Simulation summary

IrYLaO5 (space group No. 12)
functional: r2SCAN meta-GGA
heat of formation: -2.7 eV per atom

Ba3P2F4 (space group C222), gap: HSE06, wavelength: 589, thickness: 500
functional: r²SCAN with independent particles and HSE06's gap, at long wavelengths
index of refraction n(λ → ∞) at the independent-particle level: 2.12
long-wavelength birefringence in the independent-particle approximation: 0.420

Ni5Si(131) (space group No. 65)
functional: r2SCAN meta-GGA
WF: 5.0 eV

W5O12 (space group P213)
functional: HSE06 hybrid DFT
heat of formation: -1.9 eV per atom